First-principles data

[MACE-MPA-0 (machine-learned potential)] Ga2Y2BN5 (space group Imm2) (remark: without LO-TO splitting): top optical phonon = 781 cm-1
[GGA-PBEsol] Al2Ga2InSb5 (space group #44) (remark: without LO-TO splitting): top optical phonon = 309 cm-1